DFT results

α-cristobalite SiO2(101) with 4.9 single silanols per nm², band of the O-H stretch of OH bonded to Hf (the 2nd highest in wavenumber of 3 such; one mode per cell) at the reacting site before the step Hf-O-H* + Zr(NMe2)4 → Hf-O-Zr(NMe2)3* + HNMe2 (earlier: HfCl4 binds at O-H and loses Cl as HCl, then H2O replaces the grafted group's Cl with OH, releasing HCl (three times)), 1.6 nm² cell
functional: DFT (PBEsol)
remark: not checked against measurements
IR intensity per cell from the dynamic dipole normal to the surface: 1.2 km/mol

amorphous InGaZnO₄ with a surface OH density of 6.9 nm⁻², band of the bend of OH bonded to Hf and In (the higher in wavenumber of 2 such; one mode per cell) at the reacting site before the step O-H* + O-HfCl3* → (O)2HfCl2* + HCl (earlier: HfCl4 binds at O-H and loses Cl as HCl), 1.2 nm² cell
functional: rev-vdW-DF2
remark: not checked against measurements; one small patch, and a learned potential made the glass
IR intensity per cell from the dynamic dipole normal to the surface: 16 km/mol

Si(100)-(2×1):H with one H bonded to each Si of every dimer, band of the skeletal bend at N bonded to two C and Hf (mixed with the skeletal bend at Hf bonded to five C, two N and Si; motion of the slab's own bonds; 2 modes per cell) at the reacting site after the step Si-H* + HfCp(NMe2)3 → Si-Hf(C5H5)(NMe2)2* + HNMe2, 1.2 nm² cell
functional: DFT (PBEsol)
remark: not checked against measurements; the product may have lower forms; less sure, as it couples to atoms that were held
IR intensity per cell from the dynamic dipole normal to the surface: 0.9 km/mol

β-Si₃N₄(0001) with surface densities of 6.0 nm⁻² for NH₂ and 6.0 nm⁻² for NH, band of the antisymmetric N-H stretch of hydrogen-bonded NH2 bonded to Si (one mode per cell) at the reacting site after the step N-H* + N-Hf(NH2)3* → (N)2Hf(NH2)2* + NH3 (earlier: HfCl4 binds at N-H and loses Cl as HCl, then NH3 replaces the grafted group's Cl with NH2, releasing HCl (three times)), 1.5 nm² cell
functional: r²SCAN+rVV10
remark: not checked against measurements; the product may have lower forms
IR intensity per cell from the dynamic dipole normal to the surface: 4.7 km/mol